With r2SCAN, we obtain for hexagonal LaCl₃ (at 8 GPa) a (V − V0)/V0 of -14.99 %.
Calculations on CuAlCr₄S₈ [F4̄3m] with MACE-MPA-0 (machine-learned potential) yield a volume of 17.6 Å3/atom.